1. chalcopyrite CdGeP2, titanium-on-cadmium substitution, 1 in 8: TM net spin magnetization integrated over the cell 2 Bohr magnetons, max. atomic spin moment m_s 1.235 Bohr magnetons
2. As2 Ga6 P3 Sb1 (space group Pmm2, no. 25): HSE06 calculated largest gap near E_F 1.407 eV, calculated HOMO-LUMO gap 1.407 eV
3. In3 Mg4 (space group P6_3/m, no. 176), silicon-on-indium substitution, 8.33% Si: GGA-PBEsol average DOS within approximately ±0.4 eV of the Fermi level 0.421 states/eV per atom
4. TaPd5Al (space group P4/mmm), neutral Pd-on-Ta antisite, 28-atom cell, from the pure elements: r²SCAN defect formation enthalpy ΔH_f 1.17 eV
5. Ca3 Sr2 Zn2 (space group P-1, no. 2), neutral antisite strontium on the calcium sublattice (3-fold site), 35-atom cell: MS-PBEl average DOS within approximately ±0.4 eV of the Fermi level 1.097 states/eV per atom
6. Ag1 Au1 In1 (space group I4mm, no. 107), (110) surface plane, 15.2 Å film: r²SCAN+SOC electron work function 4.50 eV
7. In1 Pd6 Sb1 (space group P-6m2, no. 187), neutral interstitial nitrogen, 24-atom cell: HSE06 average DOS within approximately ±0.4 eV of the Fermi level 0.301 states/eV per atom
8. Cu1 O4 Rh1 Zn1 (space group Imma, no. 74), neutral antisite zinc on the rhodium sublattice, 28-atom cell: GGA-PBEsol average DOS within approximately ±0.4 eV of the Fermi level 0.662 states/eV per atom
9. Ge1 Se1 Te3 Zr1 (space group Cmc2_1, no. 36): r²SCAN+D3(BJ) E_form -0.70 eV/atom
10. Mn1 N3 Sr3 (space group P6_3/m, no. 176): PBEsol+DMFT largest lasting magnetic moment of any d shell in the paramagnetic regime 1.569 Bohr magnetons, maximum instantaneous local moment of a d shell 2.209 Bohr magnetons, m*/m_band 2.797
11. Cr2Mn, (0001) film, about 12 Å thick ({111} on the underlying cubic axes), with Mo for the outermost Cr: GGA-PBEsol electron work function 3.81 eV
12. InAl5As3Sb3 (space group P3m1): LDA calculated HOMO-LUMO gap 0.000 eV
13. Cr2 Rh3 (space group I4/mmm, no. 139), neutral interstitial oxygen, 25-atom cell: optB86b-vdW average DOS within approximately ±0.4 eV of the Fermi level 0.989 states/eV per atom
14. YZr3 (space group P63/mmc), (10-11) surface, 7.7 Å film: GGA-PBEsol average DOS within approximately ±0.2 eV of the Fermi level 1.145 states/eV per atom
15. Pd12 Sn3 Ta1 (space group P4/mmm, no. 123), aluminum-on-tin substitution (site 2 of 2), 1 in 6: r²SCAN lattice constant a 3.966 Å, lattice parameter c 15.90 Å, doped-site bond distance d_avg, averaged over the 12 nearest neighbours 2.792 Å, atomic volume change ΔΩ/Ω_0 -1.185 %
16. Cu1 F6 Mg1 Na1 (space group P312, no. 149), (11-20) surface plane, 7.7 Å film: HSE06 (remark: doubtful: the run may have ended in a false, metastable or unconverged electronic or spin state) average nearest-neighbor distance 1.874 Å, shortest interatomic distance 1.741 Å
17. CdCl2 (space group R-3m), sheet, 2 layers: LDA E_vac − E_VBM 8.11 eV
18. Ti2NbSi2 (space group P4/mbm), Zr substituting for Ti, 1 in 12: r²SCAN+rVV10 (remark: doubtful: it includes the strain energy of another functional's geometry) energy of substitution 0.01 eV
19. ScCoZn (space group P31m), Pt substituting for Co (next to 6 Sc and 3 Zn), 1 in 9: r²SCAN+rVV10 average DOS within approximately ±0.4 eV of the Fermi level 0.720 states/eV per atom
20. ordered ZnSe0.5Te0.5 (space group Cm, no. 8), (010) surface plane, 10.4 Å film: HSE06 E_vac − E_VBM 5.96 eV
21. Nb8V (space group I4/mmm), neutral Nb vacancy (8-fold site), 27-atom cell, V-rich: r²SCAN defect formation enthalpy ΔH_f 2.73 eV
22. Ge1 O8 Zr3 (space group Fmm2, no. 42), sulfur-on-oxygen substitution (3-fold site), 1 in 16: HSE06 calculated largest gap near E_F 3.946 eV, calculated HOMO-LUMO gap 3.946 eV
23. Y6Te3Se2 (space group C2/m), neutral Se vacancy, 33-atom cell, from the pure elements: GGA-PBEsol defect formation enthalpy ΔH_f 4.31 eV
24. Co4 Cu1 Pt5 (space group Cm, no. 8): PET-OMat-S (machine-learned potential) B_0 202 GPa